Compound  Space group  System  lab value  Theory  Remark  Result
orthorhombic Sr2Ge  Pnma  temperature: 600  -  r2SCAN  -  LTC in the direction of easiest heat flow at 600 K from the phonon Boltzmann equation at the r2SCAN level 0.75 W/m-K; lattice contribution to the thermal conductivity at 600 K (directional average, single isotope per element, r2SCAN + BTE) 0.71 W/m-K; 4ph scattering rate Γ_4ph normalised by the total rate for heat-carrying modes at 600 K (BTE with r2SCAN force constants) 15.8 %; Λ50 at 600 K (phonon BTE, r2SCAN) 4.8 nm; κL along a at 600 K (BTE, r2SCAN) 0.68 W/m-K; b-axis lattice thermal conductivity at 600 K from the Boltzmann transport equation with r2SCAN 0.70 W/m-K
Li2SnS3 (lithium tin sulfide)  C2/c  -  -  r2SCAN  -  shear modulus G 33 GPa; elastic modulus (E) 80 GPa
Pr-Ni-Zn compound PrNiZn4  P-6m2  -  -  r2SCAN  -  bulk modulus K 97 GPa
LiNi9O10 (lithium nickel oxide)  P-1  -  -  r2SCAN+DMFT at 600 K  -  relative change in resistivity for a tenfold reduction in the assumed scattering rate 7 %; κe(600 K) from paramagnetic DMFT 1.8 W/m-K; paramagnetic-state power factor at 600 K from dynamical mean-field theory 13.2 μW/(cm K²)
white tin (Sn)  -  -  -  r2SCAN  -  width of the photon-energy interval showing hyperbolic behaviour 0.00 eV; C* 1; perceptual lightness L* 93.8; CIELAB red–green component -1; color coordinate b* -1; plasma energy (minimum over polarisation directions) 8.53 eV
InGeO3  P-31m  -  -  a fit to the RPA's screening (on r2SCAN's bands)  -  inverse screening length μ 1.31 Å⁻¹
FeSi4P4  P1  -  -  time-dependent r2SCAN  -  energy of the dominant peak in the electron energy-loss spectrum from time-dependent DFT 19.8 eV
La10Sn4O3 (lanthanum tin oxide)  I4/mmm  -  -  r2SCAN+rVV10, for the best-conducting or the mean polarisation  above a zero of ε1 at 1.27 eV that is too damped to count  lowest plasmon resonance energy (max-conductivity or avg. polarization) 8.84 eV
AlAs (aluminum arsenide)  -  -  -  DD-RSH-CAM with spin-orbit coupling  -  calculated minimum direct energy gap less the fundamental gap with the dielectric-dependent range-separated hybrid DD-RSH-CAM 0.86 eV
wurtz-stannite Li2CdGeS4  -  -  optical gap 3.1 eV (diffuse-reflectance spectroscopy), optical gap 3.15 eV (powder, direct, diffuse reflectance)  r2SCANh  -  calculated smallest direct band-gap energy Eg,dir 3.49 eV; calculated electronic band gap Eg with SOC included 3.48 eV; theoretical density 3.20 g/cm³; energy above the convex hull of competing phases -11 meV per atom
ZnSnAsP  I212121  -  -  r2SCAN+rVV10  -  theoretical density 5.10 g/cm³; energy above the convex hull of competing phases 5 meV per atom; cohesive energy Ec 3.19 eV/atom
Mg-Ag-Sn compound MgAg3Sn  Cmcm  -  -  r2SCAN  -  cell volume per atom 19 Å^3/atom